Computed values

Task: estimate the r2SCAN ΔSCF on r2SCAN+rVV10 geometries result for a surface Hf atom (bonded to 6 O, and to N of the adsorbate; 3.2 Å below the adsorbate-free surface's top heavy atom) beside intact adsorbed imidazole on amorphous HfO₂ with 6.7 OH groups/nm² (surface coverage 0.84 nm⁻²) (remark: its lab check passed, but had no case like this; one small patch, and a learned potential made the glass; its calibration, in a metal, may not carry over; less sure for a transition metal in a compound).
Answer: core-level Hf 4f7/2 binding energy (from the vacuum level of the adsorbate-free surface, calibrated to one measured line) 20.78 eV